Relaxed structures from a DFT study of Si at the coincidence interface of Ir(111) with Al-terminated α-Al2O3(0001)

They can include metastable forms and reference structures, such as a clean host or a free molecule. Learned potentials proposed many of the starting structures, and made any amorphous part.

A slab (Al32Ir72O48Si), relaxed in r2SCAN with the first 28 atoms held:
153
Lattice="8.1561 4.7089 0 -8.1561 4.7089 0 0 0 33.25" pbc="T T F"
O 1.308 0.858 13.185
O 0.092 3.149 13.185
O 2.684 3.057 13.185
O -2.77 3.213 13.185
O 5.386 3.213 13.185
O -1.394 5.411 13.185
O 6.762 5.411 13.185
O -3.986 5.504 13.185
O 4.17 5.504 13.185
O 1.308 5.567 13.185
O 2.684 7.766 13.185
O 0.092 7.858 13.185
Al -1.357 2.355 13.699
Al -5.436 4.709 13.699
Al 2.721 4.709 13.699
Al -1.357 7.064 13.699
Ir 1.307 0.819 15.738
Ir 2.719 3.075 15.738
Ir -2.771 3.173 15.738
Ir 0.058 3.17 15.738
Ir 5.385 3.173 15.738
Ir -1.359 5.43 15.738
Ir 6.797 5.43 15.738
Ir -4.02 5.525 15.738
Ir 1.307 5.528 15.738
Ir 4.136 5.525 15.738
Ir 2.719 7.784 15.738
Ir 0.058 7.879 15.738
Al 0.002 0 6.497
Al -4.076 2.355 6.497
Al 4.08 2.355 6.497
Al 0.002 4.709 6.497
O 2.613 1.553 6.673
O 0.041 1.671 6.673
O 1.429 3.84 6.673
O -1.465 3.908 6.673
O 6.691 3.908 6.673
O -4.037 4.026 6.673
O 4.12 4.026 6.673
O -2.649 6.194 6.673
O 5.508 6.194 6.673
O 2.613 6.262 6.673
O 0.041 6.38 6.673
O 1.429 8.549 6.673
Al -1.357 2.355 7.566
Al -5.435 4.709 7.566
Al 2.721 4.709 7.566
Al -1.357 7.064 7.566
Al 1.361 2.355 7.829
Al -2.717 4.709 7.829
Al 5.439 4.709 7.829
Al 1.361 7.064 7.829
O -1.354 0.888 8.834
O -2.629 3.085 8.834
O -0.089 3.091 8.834
O -5.432 3.243 8.834
O 2.724 3.243 8.834
O -6.707 5.439 8.834
O -4.167 5.445 8.834
O 1.449 5.44 8.834
O 3.989 5.445 8.834
O -1.354 5.597 8.834
O -2.629 7.794 8.834
O -0.089 7.8 8.834
Al 0.002 0 9.714
Al -4.076 2.355 9.714
Al 4.08 2.355 9.714
Al 0.002 4.709 9.714
Al -1.357 2.355 10.163
Al -5.435 4.709 10.163
Al 2.721 4.709 10.163
Al -1.357 7.064 10.163
O 0.007 1.462 11.034
O 2.811 1.628 11.034
O -4.072 3.817 11.034
O 4.085 3.817 11.034
O -1.267 3.982 11.034
O 1.266 3.974 11.034
O 6.889 3.982 11.034
O 0.007 6.171 11.034
O -2.812 6.329 11.034
O 2.812 6.337 11.034
O 5.344 6.329 11.034
O 1.266 8.683 11.034
Al 1.361 2.355 12.015
Al -2.717 4.71 12.015
Al 5.439 4.709 12.015
Al 1.361 7.064 12.015
Al 0.002 0 12.284
Al -4.076 2.355 12.284
Al 4.08 2.355 12.284
Al 0.002 4.709 12.284
Ir -4.077 2.355 17.949
Ir -1.36 2.353 17.916
Ir 1.36 2.355 17.95
Ir -5.434 4.708 17.916
Ir 0.002 4.711 17.948
Ir 2.719 4.711 17.916
Ir 8.155 4.708 17.948
Ir -4.074 7.062 17.949
Ir -1.358 7.063 17.917
Ir -2.717 4.709 17.956
Ir 5.438 4.709 17.956
Ir 1.36 7.065 17.956
Ir -2.717 1.571 20.137
Ir 0.004 1.572 20.136
Ir 2.719 1.571 20.135
Ir -6.795 3.93 20.134
Ir -4.077 3.925 20.138
Ir -1.352 3.922 20.134
Ir 1.362 3.922 20.135
Ir 4.075 3.923 20.134
Ir -2.717 6.279 20.137
Ir 0.002 6.279 20.137
Ir 2.721 6.279 20.138
Ir -1.356 8.633 20.137
Ir -1.357 0.785 22.378
Ir -2.72 3.142 22.369
Ir 0 3.142 22.374
Ir 2.725 3.142 22.374
Ir 5.445 3.143 22.369
Ir -6.794 5.491 22.374
Ir -4.074 5.494 22.378
Ir -1.359 5.497 22.369
Ir 1.362 5.496 22.378
Ir 4.085 5.498 22.369
Ir 0.002 7.845 22.369
Ir 2.723 7.845 22.369
Ir -4.075 2.356 24.581
Ir -1.344 2.364 24.579
Ir 1.363 2.356 24.586
Ir 4.07 2.365 24.582
Ir -8.139 4.716 24.582
Ir -5.446 4.716 24.578
Ir -2.718 4.711 24.578
Ir 0.003 4.697 24.582
Ir 2.724 4.696 24.578
Ir 5.443 4.711 24.576
Ir -1.356 7.064 24.578
Ir 1.363 7.062 24.578
Ir -1.378 3.937 26.746
Ir 4.1 3.937 26.745
Ir 1.363 8.61 26.746
Ir -0.079 1.523 26.815
Ir -2.729 1.575 26.752
Ir -4.075 3.911 26.752
Ir 1.363 4.019 26.816
Ir -5.353 6.233 26.816
Ir -2.701 6.285 26.752
Ir -0.009 6.288 26.752
Ir 2.733 6.288 26.752
Ir -1.36 8.62 26.752
Si 1.361 2.355 28.465

A slab (Al32Ir72O48Si), relaxed in r2SCAN with the first 28 atoms held:
153
Lattice="8.1561 4.7089 0 -8.1561 4.7089 0 0 0 33.25" pbc="T T F"
O 1.308 0.858 13.185
O 0.092 3.149 13.185
O 2.684 3.057 13.185
O -2.77 3.213 13.185
O 5.386 3.213 13.185
O -1.394 5.411 13.185
O 6.762 5.411 13.185
O -3.986 5.504 13.185
O 4.17 5.504 13.185
O 1.308 5.567 13.185
O 2.684 7.766 13.185
O 0.092 7.858 13.185
Al -1.357 2.355 13.699
Al -5.436 4.709 13.699
Al 2.721 4.709 13.699
Al -1.357 7.064 13.699
Ir 1.307 0.819 15.738
Ir 2.719 3.075 15.738
Ir -2.771 3.173 15.738
Ir 0.058 3.17 15.738
Ir 5.385 3.173 15.738
Ir -1.359 5.43 15.738
Ir 6.797 5.43 15.738
Ir -4.02 5.525 15.738
Ir 1.307 5.528 15.738
Ir 4.136 5.525 15.738
Ir 2.719 7.784 15.738
Ir 0.058 7.879 15.738
Al 0.002 0 6.497
Al -4.076 2.355 6.497
Al 4.08 2.355 6.497
Al 0.002 4.709 6.498
O 2.613 1.553 6.673
O 0.041 1.671 6.673
O 1.429 3.84 6.673
O -1.465 3.908 6.673
O 6.691 3.908 6.673
O -4.037 4.026 6.673
O 4.119 4.026 6.673
O -2.649 6.194 6.673
O 5.507 6.194 6.673
O 2.613 6.262 6.673
O 0.041 6.38 6.673
O 1.429 8.549 6.673
Al -1.357 2.355 7.565
Al -5.435 4.709 7.566
Al 2.721 4.709 7.566
Al -1.357 7.064 7.566
Al 1.361 2.355 7.829
Al -2.717 4.709 7.829
Al 5.439 4.709 7.829
Al 1.361 7.064 7.829
O -1.354 0.888 8.834
O -2.629 3.085 8.834
O -0.089 3.091 8.834
O -5.432 3.243 8.834
O 2.724 3.243 8.834
O -6.707 5.439 8.834
O -4.167 5.445 8.834
O 1.449 5.439 8.834
O 3.989 5.445 8.834
O -1.354 5.597 8.834
O -2.629 7.794 8.834
O -0.089 7.8 8.834
Al 0.002 0 9.714
Al -4.076 2.355 9.714
Al 4.08 2.355 9.714
Al 0.002 4.709 9.714
Al -1.357 2.355 10.163
Al -5.435 4.709 10.163
Al 2.721 4.709 10.163
Al -1.357 7.064 10.163
O 0.006 1.462 11.034
O 2.811 1.628 11.034
O -4.072 3.817 11.034
O 4.084 3.817 11.034
O -1.267 3.982 11.034
O 1.266 3.974 11.034
O 6.889 3.982 11.034
O 0.006 6.171 11.034
O -2.812 6.329 11.034
O 2.811 6.337 11.034
O 5.344 6.329 11.034
O 1.266 8.683 11.034
Al 1.361 2.355 12.015
Al -2.717 4.709 12.015
Al 5.439 4.709 12.015
Al 1.361 7.064 12.015
Al 0.002 0 12.284
Al -4.076 2.355 12.284
Al 4.08 2.355 12.284
Al 0.002 4.709 12.284
Ir -4.074 2.352 17.947
Ir -1.358 2.355 17.916
Ir -8.152 4.707 17.948
Ir -5.436 4.707 17.917
Ir 0.001 4.708 17.948
Ir 2.72 4.707 17.917
Ir -4.076 7.062 17.949
Ir -1.358 7.065 17.915
Ir 1.359 2.353 17.955
Ir -2.717 4.709 17.956
Ir 5.437 4.707 17.956
Ir 1.361 7.063 17.957
Ir -2.714 1.569 20.138
Ir 0 1.569 20.138
Ir -6.792 3.923 20.139
Ir -4.075 3.922 20.134
Ir -1.356 3.925 20.139
Ir 1.36 3.923 20.134
Ir 4.078 3.922 20.139
Ir 6.8 3.926 20.138
Ir -5.436 6.277 20.134
Ir -2.716 6.281 20.134
Ir 0.001 6.281 20.134
Ir 2.724 6.277 20.134
Ir -1.356 0.784 22.388
Ir -5.441 3.144 22.363
Ir -2.716 3.139 22.376
Ir 0.004 3.139 22.376
Ir 2.73 3.143 22.364
Ir -6.794 5.494 22.376
Ir -4.075 5.494 22.373
Ir -1.356 5.485 22.363
Ir 1.362 5.494 22.373
Ir 4.081 5.495 22.376
Ir -2.716 7.848 22.376
Ir 0.003 7.848 22.377
Ir -1.356 7.052 24.548
Ir -0.005 0.006 24.602
Ir -1.355 2.344 24.598
Ir -4.084 2.36 24.552
Ir 1.371 2.36 24.551
Ir 4.086 2.359 24.583
Ir -5.441 4.711 24.58
Ir -2.713 4.703 24.586
Ir 0.002 4.702 24.584
Ir 2.728 4.711 24.579
Ir 5.45 4.714 24.603
Ir 1.358 7.068 24.585
Ir 2.72 1.571 26.745
Ir -4.077 3.922 26.744
Ir 1.363 3.922 26.745
Ir -2.713 6.28 26.745
Ir 0 6.279 26.744
Ir 2.724 6.279 26.745
Ir -2.745 1.585 26.838
Ir 0.03 1.585 26.838
Ir -6.761 3.906 26.755
Ir 4.047 3.905 26.755
Ir -1.356 3.96 26.755
Ir -1.357 8.6 26.838
Si -1.356 0.785 28.567

A slab (Al32Ir71O48Si), relaxed in r2SCAN with the first 28 atoms held:
152
Lattice="8.1561 4.7089 0 -8.1561 4.7089 0 0 0 33.25" pbc="T T F"
O 1.308 0.858 13.185
O 0.092 3.149 13.185
O 2.684 3.057 13.185
O -2.77 3.213 13.185
O 5.386 3.213 13.185
O -1.394 5.411 13.185
O 6.762 5.411 13.185
O -3.986 5.504 13.185
O 4.17 5.504 13.185
O 1.308 5.567 13.185
O 2.684 7.766 13.185
O 0.092 7.858 13.185
Al -1.357 2.355 13.699
Al -5.436 4.709 13.699
Al 2.721 4.709 13.699
Al -1.357 7.064 13.699
Ir 1.307 0.819 15.738
Ir 2.719 3.075 15.738
Ir -2.771 3.173 15.738
Ir 0.058 3.17 15.738
Ir 5.385 3.173 15.738
Ir -1.359 5.43 15.738
Ir 6.797 5.43 15.738
Ir -4.02 5.525 15.738
Ir 1.307 5.528 15.738
Ir 4.136 5.525 15.738
Ir 2.719 7.784 15.738
Ir 0.058 7.879 15.738
Al 0.002 0 6.499
Al -4.076 2.355 6.499
Al 4.08 2.355 6.499
Al 0.002 4.709 6.499
O 2.613 1.553 6.674
O 0.041 1.671 6.675
O 1.429 3.84 6.675
O -1.465 3.908 6.675
O 6.691 3.908 6.675
O -4.037 4.026 6.675
O 4.12 4.026 6.675
O -2.649 6.194 6.675
O 5.507 6.194 6.675
O 2.613 6.262 6.675
O 0.041 6.38 6.675
O 1.43 8.549 6.675
Al -1.357 2.355 7.567
Al -5.435 4.709 7.567
Al 2.721 4.709 7.567
Al -1.357 7.064 7.567
Al 1.361 2.355 7.831
Al -2.717 4.709 7.831
Al 5.439 4.709 7.831
Al 1.361 7.064 7.831
O -1.354 0.888 8.835
O -2.629 3.085 8.836
O -0.089 3.091 8.836
O -5.432 3.243 8.836
O 2.724 3.243 8.835
O -6.707 5.44 8.835
O -4.167 5.445 8.836
O 1.449 5.439 8.836
O 3.989 5.445 8.836
O -1.354 5.597 8.836
O -2.629 7.794 8.836
O -0.089 7.8 8.836
Al 0.002 0 9.716
Al -4.076 2.355 9.716
Al 4.08 2.355 9.716
Al 0.002 4.709 9.716
Al -1.357 2.355 10.165
Al -5.435 4.709 10.165
Al 2.721 4.709 10.165
Al -1.357 7.064 10.164
O 0.007 1.462 11.034
O 2.811 1.628 11.034
O -4.071 3.817 11.035
O 4.085 3.817 11.035
O -1.267 3.982 11.035
O 1.266 3.974 11.035
O 6.889 3.982 11.035
O 0.007 6.171 11.035
O -2.812 6.329 11.034
O 2.811 6.337 11.035
O 5.344 6.329 11.035
O 1.266 8.683 11.034
Al 1.361 2.354 12.016
Al -2.717 4.71 12.016
Al 5.439 4.709 12.015
Al 1.361 7.064 12.016
Al 0.002 0 12.285
Al -4.076 2.355 12.285
Al 4.08 2.355 12.285
Al 0.002 4.709 12.285
Ir -4.078 2.356 17.945
Ir -1.357 2.357 17.913
Ir 4.078 2.355 17.946
Ir -5.436 4.713 17.914
Ir 0.001 4.71 17.945
Ir 2.72 4.714 17.919
Ir -1.358 7.066 17.913
Ir -0.001 0 17.952
Ir 1.363 2.355 17.954
Ir -2.713 4.71 17.959
Ir 5.441 4.711 17.953
Ir 1.362 7.066 17.953
Ir -2.716 1.574 20.13
Ir 0.003 1.573 20.135
Ir 2.722 1.573 20.142
Ir -6.794 3.929 20.134
Ir -4.076 3.929 20.134
Ir -1.352 3.925 20.141
Ir 1.364 3.928 20.133
Ir 4.079 3.928 20.134
Ir 6.797 3.925 20.14
Ir -2.717 6.282 20.134
Ir 0.002 6.282 20.131
Ir 2.722 6.285 20.142
Ir -1.353 0.796 22.376
Ir 1.361 0.789 22.375
Ir -2.721 3.142 22.375
Ir -0.005 3.15 22.354
Ir 2.723 3.145 22.376
Ir 5.45 3.149 22.353
Ir -4.072 5.498 22.375
Ir -1.356 5.505 22.375
Ir 1.359 5.494 22.375
Ir 4.087 5.494 22.375
Ir 2.723 7.842 22.353
Ir 0.011 7.851 22.376
Ir 0.003 0.004 24.589
Ir -4.08 2.359 24.578
Ir -1.353 2.366 24.574
Ir 1.376 2.352 24.587
Ir 4.072 2.354 24.584
Ir -5.433 4.727 24.58
Ir -2.713 4.713 24.59
Ir 0 4.709 24.578
Ir 2.723 4.716 24.585
Ir 5.446 4.709 24.579
Ir -1.357 7.074 24.574
Ir 1.37 7.067 24.58
Si 2.726 1.58 26.676
Ir -2.712 1.577 26.757
Ir 0.011 1.567 26.753
Ir -6.793 3.943 26.752
Ir -4.071 3.942 26.753
Ir -1.347 3.924 26.754
Ir 1.376 3.928 26.754
Ir 4.069 3.925 26.753
Ir 6.793 3.924 26.754
Ir -2.722 6.276 26.753
Ir 0.004 6.286 26.758
Ir 2.723 6.292 26.754
